1. SrI2·2H2O (C2/c): DFT (r2SCAN) NN O–H separation 0.98 angstrom, NN H–I separation 2.61 angstrom, NN Sr–O separation 2.68 angstrom
2. Pd2InTe3 (P-3m1): r2SCAN+rVV10 density of states at the Fermi level 0.39 per eV per atom
3. Na3LiH4 (No. 65): DFT (r2SCAN) NN Li–H separation 2.22 angstrom, NN Na–H separation 2.31 angstrom
4. ReIr3 (No. 194): DFT (r2SCAN) L* 81, a* (CIELAB colour) 0.00, colour coordinate b* -4, metric chroma C*_ab 4
5. Hf4In2CN (No. 164): DFT (r2SCAN) L* 77, a* (CIELAB colour) -1, colour coordinate b* -1, metric chroma C*_ab 2
6. Ti3Mn2Pd (P4/mmm): DFT (r2SCAN) reflectance dip wavelength 650 nm, reflectance at the dip minimum 55 %
7. La3Ir2PdSn3 (No. 189): DFT (r2SCAN) real part of the dielectric constant at a wavelength of 633 nm 5.3, dielectric loss factor ε″ at 633 nm wavelength 19
8. Y2MnGa6 (Fm-3m): DFT (r2SCAN) reflectance at 450 nm 53 %, reflectance at 550 nm 52 %, reflectance at 633 nm 56 %, reflectance at 650 nm 55 %
9. K4La3InO8 (No. 166): DFT (r2SCAN) energy above hull (E_hull) 59 meV per atom, cohesive energy (E_coh) 5.06 eV atom⁻¹, theoretical density 4.82 g/cm3
10. RbK3(TeO3)2 (No. 147): DFT (r2SCAN) energy above hull (E_hull) 6 meV per atom, cohesive energy (E_coh) 3.70 eV atom⁻¹, theoretical density 3.63 g/cm3, energy of formation including the spin-orbit interaction -1.618 eV atom⁻¹
11. Ag2Pd3Se6 (No. 12): DFT (r2SCAN) average volume per atom 21 A^3/atom
12. Sb2P5O16 (Pc): DFT (r2SCAN) magnetisation μ_0M 0.031 T
13. Fe2SbBr8 (No. 12), 121Sb Mössbauer spectrum: r2SCAN+rVV10 chemical isomer shift of antimony with respect to InSb -8.78 mm/s, quadrupole coupling eQV_zz at the Sb site 1.85 mm/s, EFG V_zz (Sb) -4.22 ×10²¹ V/m², EFG asymmetry parameter η at the Sb site 0.68
14. Pd5Se (C2/m): DFT (r2SCAN) 4d-projected local density of states at the Fermi level per eV per palladium atom 0.76, 4p-projected local density of states at the Fermi level per eV per selenium atom 0.60
15. Hf3NiP2 (Pnma): DFT (r2SCAN) EFG V_zz (Ni) -2.68 ×10²¹ V/m², EFG asymmetry parameter η at the Ni site 0.76, absolute value of eQV_zz/h at the nickel nucleus 10.5 MHz, max. NQR freq. (Ni) 5.73 MHz
16. Pt7GaGe2Bi2 (I4/mmm): DFT (r2SCAN) reflectance at 450 nm 63 %, reflectance at 550 nm 62 %, reflectance at 633 nm 56 %, reflectance at 650 nm 57 %
17. Hf3CoNi2Al3 (No. 189): DFT (r2SCAN) real part of the dielectric constant at a wavelength of 633 nm 6.5, dielectric loss factor ε″ at 633 nm wavelength 32
18. TaPd8 (No. 139): DFT (r2SCAN) ρλ product along the least favorable axis 11.6 ×10⁻¹⁶ Ω m²
19. FePd2Au2 (No. 139): DFT (r2SCAN) plasma energy 5.15 eV, rms Fermi velocity ⟨v_F²⟩^(1/2) 6.38 ×10⁵ m/s, ρ_0 × λ 13.1 ×10⁻¹⁶ Ω m², smallest principal plasma frequency 5.14 eV, ħω_p (max) 5.15 eV, ρ × λ (best axis) 12.9 ×10⁻¹⁶ Ω m²
20. TaCl4F (No. 82): r2SCAN+rVV10 formation enthalpy -2.0 eV atom⁻¹
21. C10H24CuN4O14 (No. 2): r2SCAN+rVV10 EFG V_zz (Cu) -17.9 ×10²¹ V/m², EFG asymmetry parameter η at the Cu site 0.21, absolute value of eQV_zz/h at the copper nucleus 95.0 MHz, max. NQR freq. (Cu) 47.8 MHz
22. Sr4AgZn3 (No. 25): DFT (r2SCAN) density of states at the Fermi level 0.78 per eV per atom
23. Hg3PaSe2Br6 (No. 12): r2SCAN+rVV10 shifted to the HSE06 gap calculated absorption onset energy minus bandgap 0.14 eV, direct absorption edge (α = 10 μm⁻¹) 0.85 eV, optical absorption coefficient for vertical transitions at a wavelength of 589 nm 1.5 per μm, ideal solar cell efficiency for a 0.5 μm thick absorber with direct absorption only 15.3 %
24. Ba3Sr3In2Ga (No. 189): DFT (r2SCAN) average volume per atom 42 A^3/atom
25. La2MgPd4Al3 (No. 115): DFT (r2SCAN) spectral extent of optical hyperbolicity 0.00 eV, average imaginary part of the interband relative permittivity (800–2500 nm) 39
26. ZnCoPu2O8 (No. 65): r2SCAN+U mean Bader basin volume V_Bader of Zn 9.2 Å^3, mean Bader basin volume V_Bader of Co 9.3 Å^3, mean Bader basin volume V_Bader of Pu 14.0 Å^3, mean Bader basin volume V_Bader of O 12.5 Å^3
27. ZrCoSn (No. 189): DFT (r2SCAN) occupation n_5p per Sn atom 3.0, occupied Sn 5p band center relative to the Fermi level -3.45 eV
28. FeNb4S8 (No. 12): r2SCAN+rVV10 average volume per atom 18 A^3/atom
29. Cs4AuBr7 (No. 12): r2SCAN+rVV10 formation enthalpy -1.4 eV atom⁻¹
30. Tc2As3 (P-1): DFT (r2SCAN) average imaginary part of the interband relative permittivity (800–2500 nm) 22
31. Sr2Pb2HoCu3O8 (No. 14): DFT (r2SCAN) Néel temperature T_N with the 4f magnetic moments neglected 235 K, T_MF (4f moments excluded) 397 K, Curie–Weiss temperature excluding 4f moments -329 K, magnon bandwidth 454 meV, maximum spin wave speed c_max 140 km/s, smallest spin wave velocity 3.6 km/s
32. CuMo3O10·H2O (No. 62): DFT (r2SCAN) CBM effective mass 6.30 m_0